Simulation summary

[a mean-field microkinetic model on r²SCAN+rVV10//rev-vdW-DF2 (worse than guessing on published processes)] thermal ALD of TiSi2 on Si/Ti-terminated C54-TiSi2(131) (axes a < b < c) from Ti(N(CH3)2)2Cl2, then SiH4, doses: 10 Pa for 2 s then 100 Pa for 10 s, with 5 s purges (remark: this model missed its lab check; growth from the precursor alone may be false; the model has no sink for the precursor's carbon, so any that stays limits growth; saturation is unsure, as dense layers rebuild the surface; no growth of TiSi2, with solid SiC favoured; that may be false, as this functional puts deposition too far uphill; not yet steady): net number of Si atoms deposited per unit area per cycle at 400 °C = 0.072 atoms/nm², net number of Ti atoms deposited per unit area per cycle at 400 °C = 0.036 atoms/nm²